Computed values

With GGA-PBE, we obtain for a silver aluminum disulfide(11$\bar{2}$0) slab in P3m1 (slab thickness = 12.2 Å) (remark: doubtful: it includes the strain energy of another functional's geometry) an E$_{surf}$ of 0.32 J m⁻².

Calculations on a NbTiGe$_2$(010) slab in Cmmm (slab thickness = 7.0 Å) with RPBE (remark: doubtful: it includes the strain energy of another functional's geometry) yield an E$_{surf}$ of 0.96 J m⁻².